Simulation summary

## CsPbYO3 [P21/m]
r2SCAN+rVV10 shifted to the HSE06 gap results
refractive index at long wavelengths: 2.04
electronic permittivity: 4.15
refractive index at 589 nm: 2.10
birefringence at long wavelengths: 0.109
birefringence at 589 nm: 0.119
Abbe number: 23

## Pt3Si2 [Cmcm]
r²SCAN results
resistivity times mean free path along worst axis: 20.2 ×10⁻¹⁶ Ω m²

## Al$_{2}$Rh$_{4}$YZn [P4/mmm, No. 123]
r²SCAN results
interband ε2 (3 eV): 14
interband ε2 (5 eV): 8.8

## ordered Mn$_{2}$CoGe$_{0.5}$Si$_{0.5}$ [P-4m2, No. 115]
r²SCAN results
volume: 12.0 Å³ per atom

## CaGeHfO$_{5}$ [C2/c, No. 15]
r²SCAN results
hole mass (along c): 0.45 m_e
hole mass (along b): 15 m_e
hole mass (normal to the bc plane): 18 m_e

## AgHfO$_{5}$P [C2/c, No. 15]
r²SCAN results
field gradient Vzz (P): -0.56 ×10²¹ V/m²
field gradient's asymmetry (P): 0.86

## C12H12BIN2O3 [P-1]
r2SCAN+rVV10 results
quadrupole coupling size (I): 1750 MHz
highest NQR line (I): 525 MHz

## LiInSi2O6 [C2/c]
r²SCAN results
bulk over shear modulus: 1.82
longitudinal sound speed: 6.97 km/s
transverse sound speed: 3.92 km/s
mean sound speed: 4.36 km/s
Debye temperature: 580 K
minimum lattice thermal conductivity: 1.6 W/(m K)